[r²SCAN+U] Sn₂GaCeCl₈ [P-1, triclinic]: principal EFG component Vzz at the Ga site = 1.13 ×10²¹ V/m², quadrupole asymmetry parameter for gallium = 1, modulus of the gallium nuclear quadrupole coupling e²Qq/h = 4.66 MHz, highest nuclear quadrupole resonance frequency of gallium = 2.69 MHz, principal EFG component Vzz at the Sn site = -13.0 ×10²¹ V/m², quadrupole asymmetry parameter for tin = 0.19
[r²SCAN] Sn₂AgCaS₄ [P2/m, monoclinic]: N_4d(EF) of Ag in states/(eV·Ag atom) = 0.080, N_3d(EF) of Ca in states/(eV·Ca atom) = 0.062, N_5s(EF) of Sn in states/(eV·Sn atom) = 0.25, N_5p(EF) of Sn in states/(eV·Sn atom) = 0.023, N_3p(EF) of S in states/(eV·S atom) = 0.25